DFT results

A (001)-oriented surface of alpha-RhBi₂ (t_film = 9.3 Å) was studied in r2SCAN meta-GGA, where its vacuum work function equals 4.38 eV.

A (101̄0)-oriented surface of HfOsAs (P6̄2m) (t_film = 22.5 Å) was studied in MS-B86bl, where its vacuum work function equals 3.73 eV.

A (112̄0) surface slab of InAu₂SbBi₂ (~9 Å thick, indexed on the ordered crystal's axes, outermost In replaced by Sn) was studied in optB86b-vdW, where its vacuum work function equals 4.40 eV.

Within r²SCAN+SOC, a (010)-oriented surface of SrAgAl₂Si (Imm2) (t_film = 6.6 Å) is found to have a vacuum work function of 3.70 eV.